compound & symmetry & system & functional & remark & result & observed \\
\hline
Cu$_{3}$LaBa$_{2}$O$_{7}$ & Pmmm, no. 47 & +1.6% biaxial strain in the (001) plane & r²SCAN & doubtful & density of states within about 0.4 eV of the Fermi level 0.312 states/eV per atom & - \\
In2AlSb2As & P3m1 & +2.4% biaxial strain in the (0001) plane & PBE & - & volume 33.1 Å³ per atom & - \\
Ag3YBr6 & Fm-3m & on the lattice of Na3YBr6 & HSE06@PBE & - & calculated smallest direct gap 2.107 eV & - \\
InAlAsSb & Pmm2 & -0.75% biaxial strain in the (100) plane & GW (G₀W₀@PBE) & - & calculated smallest direct gap 0.541 eV & - \\
Sb$_{4}$S$_{3}$Se$_{3}$ & Pm, no. 6 & - & PET-OMAD-S+D3(BJ) (machine-learned potential) & - & energy of formation -0.33 eV per atom & - \\
delta2-MoN & - & +1.5% uniaxial strain along [1-100] & r²SCAN & - & density of states within about 0.2 eV of the Fermi level 0.444 states/eV per atom; mean Fermi velocity 7.242 10⁵ m/s & - \\
SnGe$_{5}$Se$_{6}$ & Pm, no. 6 & +1% biaxial strain in the (001) plane, other dimensions held & PBEsol & - & mean distance to the nearest neighbour 2.672 Å; shortest distance from Se to its first shell of neighbours 2.641 Å; longest distance from Se to its first shell of neighbours 3.114 Å & - \\
Sc$_{2}$Ge$_{2}$Te$_{5}$ & P$\bar{3}$m1, no. 164 & - & GW (G₀W₀@PBE) & - & calculated band gap 1.00 eV & - \\
AlGaP$_{2}$ & Cm, no. 8 & Cm order with 50% unlike pairs & r²SCAN & - & energy of formation -0.62 eV per atom & - \\
LaPd2P2 & I4/mmm & +2.4% biaxial strain in the (001) plane & PET-OMat-S (machine-learned potential) & - & volume 18.2 Å³ per atom & - \\
FeAsCl & Pmn2$_{1}$, no. 31 & at 5 GPa & PBEsol & - & longest distance from Cl to its first shell of neighbours 2.361 Å; change in volume -4.590 % & - \\
BC8 C & - & -1.2% biaxial strain in the (110) plane & r²SCAN & - & density 3.650 g/cm³; mean distance to the nearest neighbour 1.445 Å; shortest distance from C to its first shell of neighbours 1.441 Å; longest distance from C to its first shell of neighbours 1.635 Å; strain normal to the (110) plane 0.112 % & unstrained C (hexagonal, P63/mmc): density 2.27 g/cm³ (293 K) \\